HSE06@PBE run on HfSnO4 [Cmmm], (001) in-plane biaxial strain of +1% finished: theoretical smallest direct gap = 4.085 eV
GGA-PBEsol run on SnSi3C4 [P3m1], (0001) in-plane biaxial strain of +3% finished: static permittivity = 11.8